DFT results

Q: What does transition-state theory on rev-vdW-DF2//r2SCAN+rVV10 give for the reaction O-H* + RuO4 → O-RuO3(OH)* on dried a-SiO2 substrate with strained Si exposed at the surface and free OH at 1.4 groups/nm² (10 Pa gas pressure, 1.45 nm² cell) (remark: this method missed its lab check on sticking probabilities; one patch of a glass that a learned potential made; the product can fall back, so it assumes a further step that takes 1 s; the slab has a lower form; with estimated vibrations)?
A: The log10 of the net rate per site in s⁻¹ at 150 °C, for this reaction in the absence of competing ones is -20.5, the log10 of the net rate per site in s⁻¹ at 250 °C, for this reaction in the absence of competing ones is -19.1, the log10 of the net rate per site in s⁻¹ at 350 °C, for this reaction in the absence of competing ones is -18.1 and the log10 of the net rate per site in s⁻¹ at 450 °C, for this reaction in the absence of competing ones is -17.4.